AM05 run on AsIn₃P₂ (C222), neutral indium self-interstitial (Inᵢ), 24-atom cell, from the pure elements (remark: doubtful: it includes the strain energy of another functional's geometry) finished: formation enthalpy = 2.5 eV
DFT (PBE) run on CSi₇ (P4̄m2), neutral silicon vacancy (VSi) (site 2 of 4), 32-atom cell, C-rich (remark: doubtful: it includes the strain energy of another functional's geometry) finished: formation enthalpy = 2.6 eV
DFT (PBEsol) run on CW₂ (Pbcn), neutral carbon vacancy (VC), 24-atom cell, W-rich finished: formation enthalpy = 0.4 eV
DFT (PBEsol) run on rutile O₂Ti, neutral fluorine interstitial (Fᵢ), 24-atom cell, Ti-rich finished: formation enthalpy = 1.0 eV
DFT (PBEsol) run on NNbTa (P3m1), neutral nitrogen vacancy (VN), 27-atom cell, from the pure elements finished: formation enthalpy = 3.1 eV
DFT (PBE) run on AlBa₂Sb (Amm2), neutral barium vacancy (VBa) (next to 4 Al, 8 Ba and 3 Sb), 32-atom cell, from the pure elements finished: formation enthalpy = 2.0 eV
PET-MAD-S 1.6 (machine-learned potential) run on CMo₂N₃Ta₂ (P3m1), neutral molybdenum vacancy (VMo) (site 1 of 2), 32-atom cell, from the pure elements finished: formation enthalpy = 1.0 eV
DFT (PBE) run on Pt₂Si₄TiZr (Pm), neutral silicon vacancy (VSi) (site 1 of 4), 32-atom cell, from the pure elements finished: formation enthalpy = 0.3 eV
DFT (PBEsol) run on MgTe₃Zn₂ (Cm), neutral tellurium vacancy (VTe) (site 1 of 6), 36-atom cell, from the pure elements finished: formation enthalpy = 3.1 eV
WC run on Ga₂N₃Sc (P3m1), neutral lithium interstitial (Liᵢ), 48-atom cell, from the pure elements (remark: doubtful: it includes the strain energy of another functional's geometry) finished: formation enthalpy = 2.0 eV
DFT (PBE) run on CuGaSSe (I2₁2₁2₁), neutral sulfur vacancy (VS), 32-atom cell, from the pure elements finished: formation enthalpy = 2.4 eV
DFT (PBEsol) run on Ge₇Si₅ (P1), neutral germanium vacancy (VGe) (next to 2 Ge and 2 Si), 36-atom cell, Ge-rich finished: formation enthalpy = 3.0 eV
DFT (PBEsol) run on GeO₈SiZr₂ (I4̄), neutral silicon-on-zirconium antisite defect (SiZr) (site 2 of 2), 24-atom cell, from the pure elements (remark: doubtful: it includes the strain energy of another functional's geometry) finished: formation enthalpy = 5.3 eV
PET-OMAD-S (machine-learned potential) run on Ti4Al2CN (P-3m1), neutral N vacancy, 32-atom cell, from the pure elements finished: formation enthalpy = 5.0 eV
DFT (PBEsol) run on GeCrTe3, neutral Te vacancy in a sheet, 30-atom cell, from the pure elements finished: formation enthalpy = 1.6 eV
SevenNet-l3i5+D3(BJ) (machine-learned potential) run on Bi₃Sb₃Se₂Te₄ (P3m1), neutral antimony vacancy (VSb) (site 1 of 3), 36-atom cell, from the pure elements finished: formation enthalpy = 0.9 eV
PBE+D3(BJ) run on NbS₄V (P6̄m2), neutral niobium vacancy (Vac_{Nb}), 24-atom cell, from the pure elements finished: formation enthalpy = 5.8 eV
rev-vdW-DF2 run on MoSTe (P3m1), neutral Mo-on-Te antisite (site 2 of 4), 36-atom cell, from the pure elements finished: formation enthalpy = 3.5 eV
PET-OMat-S (machine-learned potential) run on ClCu₂N₂Sc (P6̄m2), neutral chlorine vacancy (VCl), 24-atom cell, from the pure elements finished: formation enthalpy = 1.2 eV
DFT-LDA run on GaMg₂P₄V (I4̄), neutral vanadium-on-magnesium antisite defect (site 1 of 2), 32-atom cell, from the pure elements (remark: doubtful: it includes the strain energy of another functional's geometry) finished: formation enthalpy = 1.4 eV
DFT (PBEsol) run on Ag₂GaInSe₄ (I4̄), neutral indium-on-silver antisite defect (InAg) (site 2 of 2), 32-atom cell, from the pure elements finished: formation enthalpy = 0.9 eV
PET-OMat-S (machine-learned potential) run on Ge₅Pb₂Si₅ (P3m1), neutral germanium vacancy (VGe) (site 5 of 5), 36-atom cell, from the pure elements finished: formation enthalpy = 2.5 eV
PET-OMat-S (machine-learned potential) run on Ge₄Si₃Sn (P3m1), neutral silicon vacancy (VSi) (site 1 of 6), 48-atom cell, from the pure elements finished: formation enthalpy = 2.5 eV
DFT (PBEsol) run on Ge₃Si₂Sn (P3m1), neutral germanium-on-tin antisite defect (GeSn), 24-atom cell, from the pure elements finished: formation enthalpy = -0.3 eV
PET-OMat-S (machine-learned potential) run on GeO₄Si (I4̄), neutral germanium vacancy (VGe), 30-atom cell, from the pure elements finished: formation enthalpy = 9.5 eV
DFT-LDA run on NiPtSi₂Ti₂ (Pmc2₁), neutral titanium vacancy (VTi) (next to 4 Ni, 2 Pt, 5 Si and 4 Ti), 24-atom cell, from the pure elements (remark: doubtful: it includes the strain energy of another functional's geometry) finished: formation enthalpy = 3.8 eV
DFT (PBE) run on CsCl-type MnHg (Pm-3m), neutral Mn vacancy, 32-atom cell, Mn-rich finished: formation enthalpy = -0.3 eV
PET-OMat-S (machine-learned potential) run on Mo₃N₄Ta (P3̄m1), neutral tantalum vacancy (VTa), 32-atom cell, from the pure elements finished: formation enthalpy = 0.7 eV
DFT (PBE) run on GeSSe, neutral selenium-on-sulfur antisite defect (SeS) in a sheet, 48-atom cell, from the pure elements finished: formation enthalpy = 0.0 eV
PBE+D3(BJ) run on Sb₂Se₃ (Pnma), neutral selenium-on-antimony antisite defect (SeSb) (5-fold site), 40-atom cell, Se-rich finished: formation enthalpy = 1.0 eV
DFT (PBE) run on LiAgTa2O6 (R3), neutral Ta vacancy (site 1 of 2), 40-atom cell, from the pure elements (remark: doubtful: it includes the strain energy of another functional's geometry) finished: formation enthalpy = 12.6 eV
MACE-MPA-0 (machine-learned potential) run on PdSeS (P21/c), neutral Se vacancy, 24-atom cell, from the pure elements (remark: doubtful: it relaxed to a cell whose proportions differ from the given one's by over 8%) finished: formation enthalpy = 1.7 eV